Crystal, Space group, Case, Theory, Remark, Result, measured
trigonal Mn(OH)₃ (manganic hydroxide), "P3, No. 143", -, r2SCAN+rVV10, -, volume per atom 7.4 Å³/atom, -
tetragonal TlZn₄P₃, "P4/mmm, No. 123", -, r²SCAN, -, volume per atom 19.9 Å³/atom, -
tetragonal NaGaH₄ (sodium tetrahydrogallate), "I-4, No. 82", -, HSE06, -, theoretical band gap Eg 5.93 eV, -
orthorhombic LuB₃O₆, "Ibam, No. 72", -, PBE, -, magnetic moment 0.00 μ_B/atom, -
orthorhombic AlBaH₅, "Pna2₁, No. 33", -, r²SCAN, -, D_calc 3.43 g cm⁻³; E_compound − E_competing phases -42 meV/atom; energy of cohesion 2.92 eV per atom, -
monoclinic PbGeO₃ (lead metagermanate), "P2/c, No. 13", -, r²SCAN, -, D_calc 6.69 g cm⁻³; E_compound − E_competing phases 12 meV/atom; energy of cohesion 4.68 eV per atom, PbGeO3 (phase not stated): density 6.54 g/cm³ (single crystal)
cubic TcH₂, "Fm-3m, No. 225", -, r²SCAN, -, D_calc 8.24 g cm⁻³; E_compound − E_competing phases 211 meV/atom; energy of cohesion 3.48 eV per atom; Fermi-level density of states 0.44 per eV per atom, -
trigonal Mn₂I₃Br, "P3m1, No. 156", -, r2SCAN+rVV10, -, ΔEf -0.90 eV per atom, -
orthorhombic NiZrB₄, "Cmmm, No. 65", -, derived from the RPA on formation and cohesion (on PBEsol's orbitals), -, negative of the RPA specific enthalpy of formation 1.751 kJ/g, -
monoclinic Ti₂Zr₈Na₁₁S₂₄, "C2/m, No. 12", -, PBEsol, -, volume per atom 21.0 Å³/atom, -
trigonal InAuP₂S₆, "P-31c, No. 163", -, r2SCAN+rVV10, -, volume per atom 21.4 Å³/atom, -
Sn2IF3, Cmcm, -, HSE06, -, theoretical Eg (direct) 3.32 eV, -
orthorhombic Fe₂NBr₃, "Immm, No. 71", -, r2SCAN+U+rVV10, -, volume per atom 24.7 Å³/atom, -
triclinic N₂O₄ (nitrogen tetroxide), "P-1, No. 2", -, r2SCAN+rVV10, -, magnetic moment 0.00 μ_B/atom, -
orthorhombic BeIrY, "Pnma, No. 62", -, r²SCAN, -, magnetic moment 0.00 μ_B/atom, -
hexagonal GaAuHf, "P-6m2, No. 187", -, r²SCAN, -, D_calc 13.60 g cm⁻³; energy of cohesion 4.78 eV per atom; Fermi-level density of states 0.29 per eV per atom, -
monoclinic AuBa₂P, "P2₁/m, No. 11", -, r²SCAN, -, theoretical Eg (direct) 0.95 eV, -
cubic ZnCl₂ (zinc dichloride), "Fd-3m, No. 227", -, HSE06, -, theoretical band gap Eg 5.70 eV, -
tetragonal AuLiCl₂, "P4₂/mcm, No. 132", -, r²SCAN, -, electronic contribution to the dielectric constant from r2SCAN 3.13, -
monoclinic CoCs₃S₃, "C2/m, No. 12", -, PBEsol, -, D_calc 4.09 g cm⁻³; Fermi-level density of states 1.14 per eV per atom, -
rhombohedral MnPdC₂N₂, "R-3m, No. 166", -, r²SCAN, -, volume per atom 12.5 Å³/atom, -
double perovskite calcium orthotellurate, -, -, G0W0 with the Bethe-Salpeter equation (from r2SCAN), "estimated for the indirect exciton, with the direct one at 5.33 eV", theoretical optical bandgap at the G0W0/BSE level 5.02 eV, -
rhombohedral NaB₂F₇, "R-3, No. 148", -, r²SCAN, -, volume per atom 15.2 Å³/atom, -
Sr3Fe2O6, Imm2, -, r2SCAN+U, -, theoretical band gap Eg 0.00 eV, -
triclinic EuPSO₇, "P1, No. 1", -, r²SCAN, -, D_calc 3.63 g cm⁻³; E_compound − E_competing phases 56 meV/atom; energy of cohesion 5.09 eV per atom, -
Chevrel-phase Mo₃CuS₄, "P-1, No. 2", -, r2SCAN+rVV10, -, ΔEf -0.71 eV per atom, -
hexagonal TlZrGd, "P6₃/mmc, No. 194", -, PBE, -, volume per atom 26.2 Å³/atom, -
tetragonal PbIr₄B₄, "P4₂/n, No. 86", -, PBE, -, volume per atom 13.2 Å³/atom, -
Na2SbAsSe4, P1, -, r²SCAN, -, volume per atom 27.5 Å³/atom, -
chalcopyrite BeCN₂, -, -, derived from r2SCAN and from AFQMC on cohesion (with the RPA's size correction), -, cohesive energy density (CED) by auxiliary-field QMC 0.930 eV/Å³, -
orthorhombic Co₅Y, "Imma, No. 74", transition: Curie, "PBE force theorem, mean field", -, "TC (MFA, magnetic force theorem) 1277 K", -
orthorhombic GaLu₃O₆, "Cmc2₁, No. 36", -, HSE06, -, theoretical band gap Eg 5.14 eV, -